Relaxed structures from a DFT study of an N vacancy near the interface of SiO2 on GaN(1-100)

They can include metastable forms and reference structures, such as a clean host or a free molecule. Learned potentials proposed many of the starting structures, and made any amorphous part.

A periodic cell (Ga160H8N159O140Si70, charge +1), relaxed in HSE06:
537
Lattice="12.7344 10.3688 0 -12.7344 10.3688 0 -0.7418 0.9081 25.2844" pbc="T T T"
N -1.838 4.701 0.425
N -1.839 15.071 0.423
Ga -1.829 2.727 0.597
N 4.573 4.835 0.637
Ga 1.394 8.046 0.606
N -11.271 10.035 0.608
N 1.463 10.035 0.609
Ga -1.828 13.097 0.597
N 4.575 15.204 0.636
Ga 1.394 18.413 0.605
Ga 1.406 2.793 0.69
N -5.018 4.609 0.707
N 1.396 4.746 0.678
Ga -1.801 7.935 0.656
Ga -4.995 8.017 0.7
Ga 7.738 8.017 0.698
N -1.881 9.888 0.651
N 10.853 9.889 0.65
Ga 1.405 13.163 0.691
N -5.02 14.978 0.705
N 1.397 15.116 0.676
Ga -1.801 18.303 0.655
Ga -8.183 8.054 0.805
Ga 4.551 8.055 0.807
N -8.112 10.01 0.834
N 4.621 10.01 0.835
Ga -8.14 13.246 0.806
Ga 4.593 13.247 0.806
N -5.036 9.986 0.911
N 7.697 9.986 0.911
Ga -5.002 13.065 0.943
Ga 7.731 13.064 0.943
Ga -0.214 0.237 1.496
Ga -3.394 5.362 1.546
Ga -0.252 5.425 1.469
Ga -0.214 10.608 1.497
Ga -3.395 15.732 1.544
Ga -0.251 15.793 1.472
N -0.223 2.188 1.579
Ga 2.969 5.48 1.596
N -3.389 7.31 1.633
N -0.183 7.376 1.595
N -0.223 12.557 1.579
Ga 2.969 15.849 1.596
N -3.391 17.681 1.629
N -0.183 17.746 1.592
Ga -6.563 5.425 1.652
Ga 6.171 5.425 1.652
N -6.574 7.368 1.69
N 2.918 7.42 1.679
N 6.159 7.368 1.69
Ga -9.747 10.649 1.692
Ga -3.386 10.581 1.723
Ga 9.347 10.58 1.722
Ga 2.986 10.651 1.694
N -3.33 12.524 1.728
N 9.405 12.525 1.729
N -9.752 12.6 1.689
N 2.982 12.601 1.689
N 2.92 17.79 1.676
Ga -6.586 10.635 1.838
Ga 6.147 10.636 1.838
N -6.62 12.574 1.837
N 6.113 12.574 1.837
Ga -0.223 2.821 3.414
N -3.382 4.775 3.428
N -0.228 4.786 3.357
N 2.97 4.81 3.443
Ga -0.202 8.01 3.424
N -0.206 9.972 3.38
Ga -0.224 13.193 3.416
N -3.385 15.145 3.421
N -0.229 15.157 3.353
N 2.972 15.18 3.439
Ga -0.202 18.376 3.424
N -0.206 20.342 3.378
Ga -3.364 2.82 3.519
Ga 2.97 2.852 3.503
Ga -9.792 8.024 3.501
Ga -6.575 7.999 3.523
Ga -3.384 7.972 3.466
Ga 2.943 8.026 3.502
Ga 6.159 7.999 3.523
Ga 9.351 7.97 3.464
N -3.381 9.929 3.528
N 9.352 9.93 3.527
N -9.767 9.983 3.503
N 2.965 9.982 3.504
Ga -3.362 13.192 3.52
Ga 2.967 13.224 3.505
N -6.581 15.171 3.497
N 6.155 15.171 3.498
N -6.584 9.949 3.613
N 6.148 9.949 3.613
Ga -6.583 13.221 3.607
Ga 6.149 13.221 3.607
Ga -1.785 5.422 4.341
Ga 1.352 5.432 4.331
Ga -1.788 15.79 4.345
Ga 1.352 15.799 4.339
N -1.772 2.183 4.415
N 1.357 2.207 4.383
Ga -4.966 5.423 4.39
Ga 4.55 5.444 4.4
N -8.193 7.389 4.427
N -4.969 7.367 4.424
N -1.774 7.368 4.396
N 1.355 7.379 4.42
N 4.54 7.388 4.427
N 7.763 7.367 4.422
Ga -11.381 10.616 4.368
Ga -1.77 10.594 4.38
Ga 1.352 10.62 4.371
Ga 10.963 10.59 4.377
N -4.958 12.557 4.45
N -1.772 12.55 4.414
N 1.357 12.576 4.383
N 7.776 12.557 4.45
Ga -4.964 15.791 4.389
Ga 4.548 15.812 4.401
N -1.777 17.741 4.39
N 1.357 17.752 4.415
Ga -8.193 10.615 4.457
Ga -4.963 10.598 4.452
Ga 4.54 10.618 4.457
Ga 7.769 10.596 4.451
N -8.196 12.571 4.46
N 4.538 12.573 4.461
Ga -1.802 2.825 6.232
Ga 1.373 2.83 6.213
N -4.967 4.786 6.237
N -1.787 4.785 6.222
N 1.364 4.789 6.206
N 4.558 4.796 6.242
Ga -1.785 8.012 6.231
Ga 1.378 8.022 6.248
N -11.367 9.98 6.215
N -1.781 9.961 6.227
N 1.365 9.972 6.217
N 10.951 9.969 6.225
Ga -1.793 13.202 6.236
Ga 1.363 13.209 6.218
N -4.973 15.156 6.234
N -1.797 15.159 6.201
N 1.364 15.165 6.195
N 4.561 15.167 6.242
Ga -1.779 18.377 6.231
Ga 1.371 18.387 6.248
Ga -8.187 8.018 6.265
Ga -4.978 8.013 6.255
Ga 4.55 8.022 6.263
Ga 7.759 8.01 6.256
N -8.187 9.97 6.276
N -4.973 9.963 6.278
N 4.544 9.97 6.276
N 7.758 9.963 6.277
Ga -8.177 13.21 6.271
Ga -4.965 13.201 6.27
Ga 4.551 13.213 6.273
Ga 7.763 13.2 6.268
Ga -0.206 5.435 7.12
Ga 2.959 5.44 7.132
N -9.783 12.566 7.147
N 2.949 12.567 7.148
Ga -6.567 15.798 7.149
Ga -0.216 15.799 7.146
Ga 2.951 15.804 7.137
N -0.215 2.208 7.158
Ga -3.38 5.428 7.151
N -6.584 7.379 7.168
N -3.367 7.374 7.158
N -0.199 7.366 7.217
N 2.953 7.386 7.201
N 6.148 7.38 7.167
Ga -9.783 10.608 7.16
Ga -6.582 10.608 7.161
Ga -3.37 10.608 7.157
Ga -0.206 10.613 7.156
Ga 2.947 10.614 7.161
Ga 6.149 10.609 7.161
Ga 9.36 10.603 7.155
N -6.571 12.566 7.165
N -3.376 12.563 7.184
N -0.215 12.564 7.157
N 6.162 12.567 7.165
N 9.357 12.563 7.183
Ga -3.377 15.792 7.152
Ga 6.165 15.798 7.15
N -3.369 17.746 7.157
N -0.199 17.754 7.204
N 2.953 17.758 7.202
Ga -0.206 20.963 7.154
Ga -0.229 2.782 8.979
N -3.359 4.784 8.996
N 2.932 4.795 8.966
Ga -6.591 8.017 9.004
Ga -3.368 8.021 8.982
Ga 2.96 8.032 9.05
Ga 6.143 8.018 9.003
N -9.78 9.976 8.992
N -6.588 9.967 8.984
N -3.378 9.97 8.99
N -0.206 9.968 8.99
N 2.953 9.971 8.991
N 6.143 9.968 8.983
N 9.353 9.978 8.989
Ga -9.769 13.202 8.963
Ga -6.568 13.21 8.991
Ga -3.391 13.206 9.02
Ga -0.224 13.21 8.981
Ga 2.959 13.209 8.968
Ga 6.163 13.209 8.992
Ga 9.335 13.198 9.015
N -6.572 15.164 8.991
N -3.383 15.157 8.997
N -0.221 15.167 8.991
N 2.956 15.168 8.971
N 6.179 15.164 8.992
Ga -3.365 18.384 8.986
N -0.206 20.342 8.99
Ga -0.178 8.031 9.057
Ga -0.181 18.383 9.056
Ga 2.957 18.394 9.056
N -1.798 2.217 9.939
N 1.363 2.195 9.857
Ga -4.969 5.41 9.941
Ga 4.558 5.445 9.876
Ga 1.383 5.469 9.91
N -4.964 7.359 9.859
N -1.771 7.355 9.948
N 7.762 7.362 9.858
Ga -11.355 10.57 9.938
Ga -8.181 10.593 9.908
Ga -4.996 10.626 9.873
Ga -1.789 10.616 9.909
Ga 1.379 10.588 9.936
Ga 4.549 10.597 9.907
Ga 7.734 10.624 9.874
Ga 10.942 10.597 9.91
N -8.172 12.558 9.865
N -1.801 12.573 9.94
N 1.368 12.55 9.861
N 4.565 12.557 9.866
Ga -4.968 15.777 9.935
Ga 1.37 15.827 9.907
Ga 4.559 15.811 9.875
Ga -1.834 5.425 9.978
N -8.182 7.393 9.978
N 4.544 7.392 9.977
N -4.995 12.582 9.951
N 7.743 12.584 9.951
Ga -1.806 15.785 9.951
N -1.782 17.742 9.95
N 1.391 7.396 10.071
N 1.4 17.774 10.078
Ga 1.371 2.867 11.645
Ga -4.962 8.039 11.645
Ga 7.772 8.036 11.644
Ga 1.375 13.244 11.639
N 1.342 4.83 11.696
N 4.554 4.803 11.673
N -8.202 9.961 11.726
N -5.012 9.981 11.67
N -1.785 9.951 11.72
N 4.53 9.961 11.724
N 7.72 9.982 11.67
N 10.946 9.959 11.723
Ga -8.18 13.213 11.667
Ga 4.552 13.216 11.666
N 1.361 15.206 11.716
N 4.562 15.173 11.676
Ga -1.794 2.843 11.789
N -4.943 4.777 11.796
N -1.82 4.793 11.799
Ga -8.159 8.025 11.845
Ga -1.772 8.009 11.782
Ga 4.575 8.029 11.844
N -11.351 9.936 11.759
N 1.384 9.93 11.755
Ga -5.021 13.204 11.814
Ga -1.793 13.222 11.778
Ga 7.71 13.202 11.816
N -4.95 15.147 11.795
N -1.83 15.169 11.802
Ga -1.778 18.374 11.775
Ga 1.412 8.019 12.032
Ga 1.411 18.381 12.017
N -9.789 12.596 12.511
N 2.948 12.597 12.515
N -0.167 2.146 12.612
Ga 2.987 5.417 12.647
N -6.482 7.333 12.603
N 6.247 7.334 12.602
N -3.411 7.422 12.644
Ga -3.409 10.585 12.589
Ga 9.32 10.581 12.593
N -3.397 12.516 12.637
N -0.165 12.517 12.611
N 9.337 12.517 12.638
Ga -6.588 15.748 12.649
N -3.416 17.794 12.645
Ga -6.599 10.547 12.665
Ga 6.132 10.546 12.664
Ga -9.772 10.613 12.717
Ga -0.203 10.551 12.691
Ga 2.96 10.619 12.716
N -6.645 12.511 12.723
N 6.092 12.509 12.721
Ga -0.214 15.74 12.749
Ga 6.143 15.746 12.652
Ga 2.984 15.782 12.653
Ga -0.204 20.912 12.695
Ga -3.403 5.447 12.821
Ga -0.214 5.375 12.759
Ga -3.393 15.812 12.813
N -0.242 7.322 12.909
N -0.243 17.696 12.905
N 3.096 7.367 13.097
N 3.101 17.74 13.098
H -3.367 12.786 13.621
H 9.366 12.786 13.622
O 2.841 4.444 14.132
O 2.886 14.814 14.149
Si 0.033 2.757 14.247
O -0.187 4.337 14.243
Si -6.361 7.963 14.25
Si 6.371 7.965 14.249
O -6.635 9.532 14.18
O 6.092 9.533 14.18
O -3.574 9.774 14.181
O 9.157 9.774 14.185
H -9.849 10.283 14.2
H 2.879 10.273 14.195
Si 0.038 13.131 14.244
Si -9.852 13.229 14.154
Si 2.893 13.231 14.159
O -0.184 14.71 14.245
O -6.763 14.779 14.171
O 5.992 14.772 14.174
Si -3.518 8.183 14.253
O -0.226 9.612 14.258
Si -6.985 13.21 14.329
Si 5.755 13.205 14.33
Si -3.52 18.55 14.252
O -0.23 19.984 14.264
Si -0.586 8.08 14.519
Si -0.587 18.447 14.514
O -3.249 5.041 14.587
O -3.275 15.418 14.589
O 1.502 2.29 14.773
O -8.473 12.734 14.809
O 1.508 12.668 14.775
O 4.27 12.719 14.809
O -7.524 7.072 14.93
O 5.208 7.073 14.93
Si 3.634 7.481 14.888
O -4.904 7.597 14.879
O 7.826 7.601 14.881
O -2.13 7.758 14.932
Si 3.636 17.852 14.884
O -2.132 18.127 14.931
O -1.092 1.932 15.052
O -1.082 12.3 15.052
O -6.083 12.53 15.444
O 6.659 12.524 15.443
O -9.035 8.916 15.677
O 3.692 8.913 15.679
O 2.852 6.443 15.837
O 0.16 7.387 15.758
O 2.848 16.821 15.835
O 0.158 17.76 15.758
Si -3.369 4.72 16.162
Si -3.381 15.091 16.16
O -4.831 4.142 16.484
O -4.843 14.515 16.496
Si -1.367 2.302 16.599
O -2.343 3.554 16.599
Si -1.372 12.675 16.594
O -2.358 13.918 16.584
Si -5.472 13.087 16.829
Si 7.272 13.085 16.824
O -4.492 11.868 17.146
O 8.254 11.868 17.139
O 0.038 2.716 17.258
O -3.13 5.883 17.253
Si -8.836 9.163 17.286
Si 3.897 9.163 17.288
O 0.026 13.099 17.265
O -3.132 16.248 17.255
Si 0.097 7.586 17.38
O -1.966 11.411 17.396
O 10.774 11.41 17.406
Si 0.094 17.958 17.379
Si 2.786 6.412 17.47
Si 2.783 16.785 17.467
O 0.402 9.159 17.582
O -9.943 10.289 17.641
O 2.792 10.291 17.643
O 0.398 19.532 17.585
O 1.246 6.583 17.924
O 1.244 16.957 17.924
O -9.104 7.706 17.954
O 3.629 7.706 17.955
O -7.452 9.63 18.006
O 5.282 9.628 18.006
O 3.419 5.096 18.148
O -6.435 13.347 18.079
O 6.317 13.35 18.08
O 3.415 15.467 18.143
O -1.253 7.286 18.186
Si -3.374 11.46 18.193
Si 9.362 11.457 18.195
O -1.256 17.656 18.186
Si -11.292 9.987 18.484
Si 1.441 9.988 18.483
Si -2.62 6.55 18.628
Si -2.621 16.917 18.628
Si 0.44 2.505 18.808
O -3.705 10.038 18.796
O 9.025 10.035 18.793
Si 0.436 12.877 18.809
O 1.65 3.467 19.113
O -3.793 7.53 19.137
O -11.912 11.337 19.064
O 0.812 11.336 19.056
O 1.655 13.828 19.113
O -3.794 17.896 19.14
Si 3.104 4.036 19.342
O -3.308 12.614 19.325
O 9.42 12.61 19.329
Si 3.108 14.405 19.337
O -8.578 13.197 19.396
O 4.165 13.2 19.381
Si -6.995 12.943 19.529
Si 5.746 12.945 19.525
Si -7.105 9.86 19.601
Si 5.629 9.861 19.601
O -0.78 2.94 19.75
O 1.846 9.011 19.677
O 1.848 19.375 19.676
Si -4.179 8.918 19.838
Si 8.553 8.917 19.839
O -6.693 11.4 19.834
O 6.044 11.401 19.829
O -0.775 13.31 19.763
O -2.304 5.618 19.938
O -2.305 15.985 19.938
O -5.792 8.999 20.044
O 6.94 8.998 20.046
Si -2.13 2.4 20.425
Si -2.13 12.77 20.427
O -8.42 9.578 20.523
O 4.313 9.582 20.523
O -6.342 13.793 20.75
O 6.393 13.793 20.749
O 3.119 4.703 20.802
Si -9.812 8.788 20.84
Si 2.921 8.792 20.841
O 3.128 15.067 20.799
O 3.328 7.254 20.928
O 3.327 17.619 20.928
O -1.836 11.291 20.966
O 10.903 11.291 20.963
O -4.566 5.331 21.165
O 5.48 5.823 21.232
O -3.309 9.114 21.207
O 9.425 9.117 21.206
O -4.569 15.701 21.165
O 5.484 16.194 21.233
Si -2.966 5.086 21.326
Si -2.969 15.455 21.326
O -2.631 3.507 21.48
Si 3.883 5.898 21.531
O -2.637 13.876 21.481
Si -6.042 15.161 21.549
Si 6.695 15.161 21.549
Si 3.886 16.264 21.53
O -0.676 8.995 21.781
Si -2.02 9.92 21.793
O -0.677 19.364 21.781
Si -2.019 20.29 21.792
O -10.674 9.166 22.143
O 2.06 9.167 22.144
O -2.388 5.764 22.716
O -2.391 16.133 22.715
Si 0.583 9.297 22.793
Si 0.583 19.665 22.791
O 3.488 5.795 23.11
O -12.422 10.879 23.125
O 0.312 10.88 23.127
O 3.492 16.161 23.109
O -6.029 15.054 23.173
O 6.708 15.053 23.174
O -2.212 10.422 23.312
O 10.522 10.426 23.309
O -4.523 11.041 23.838
O 8.211 11.041 23.838
O -7.307 11.069 23.9
O 5.427 11.07 23.9
O -10.106 11.261 23.858
O 2.628 11.261 23.858
O -4.459 6.609 23.965
O -4.462 16.979 23.964
Si -2.854 6.464 24.109
O -7.101 6.819 24.148
O 5.631 6.819 24.147
Si -2.856 16.833 24.108
O 0.555 8.437 24.155
O 0.556 18.805 24.154
Si -5.831 5.856 24.259
Si -2.99 11.402 24.291
Si 9.744 11.402 24.29
Si -11.638 11.659 24.268
Si 1.096 11.66 24.269
Si -5.833 16.225 24.258
O -2.646 2.595 24.375
O 0.789 2.851 24.376
Si 4.04 6.62 24.372
O -2.286 7.917 24.384
O -2.644 12.963 24.375
O 0.789 13.22 24.377
Si 4.042 16.987 24.371
O -2.289 18.288 24.381
O -9.257 8.094 24.529
O 3.475 8.095 24.531
H -5.689 8.73 24.471
H 7.037 8.733 24.469
Si -8.703 11.669 24.508
Si 4.03 11.67 24.509
Si -5.874 11.537 24.552
Si 6.859 11.537 24.552
O -8.658 13.261 24.553
O 4.077 13.261 24.554
O -5.785 13.108 24.668
O 6.951 13.108 24.668
H 0.687 5.99 24.997
H 0.687 16.359 24.995
